According to r2SCAN molecular dynamics, the recoil ejection of H from the surface of Si(111):H (1 H per top Si) + 2.6 HF/nm² (single trajectory, H bonded to 1 surface Si atom and 1.44 Å lower than the highest atom, given 3.88 eV of kinetic energy along the outward normal, 1.15 nm² supercell, T = 0 K) has an instantaneous restoring force experienced by H at time 2.07 fs of 2.90 eV/Å, an instantaneous restoring force experienced by H at time 4.73 fs of 2.52 eV/Å, an instantaneous restoring force experienced by H at time 8.63 fs of 0.91 eV/Å and an instantaneous restoring force experienced by H at time 14.07 fs of 0.39 eV/Å.
According to r2SCAN molecular dynamics, the recoil ejection of H from the surface of Ru(0001), with a full layer of H in fcc hollows (kick along the outward normal to the H atom, which has 3 H-Ru bonds to the surface and is outermost, 1.01 nm² cell at 0 K, one trajectory after a recoil of 2.982 eV) has an instantaneous restoring force experienced by H at time 2.33 fs of 1.92 eV/Å, an instantaneous restoring force experienced by H at time 5.17 fs of 2.11 eV/Å, an instantaneous restoring force experienced by H at time 9.47 fs of 0.83 eV/Å and an instantaneous restoring force experienced by H at time 14.95 fs of 0.34 eV/Å.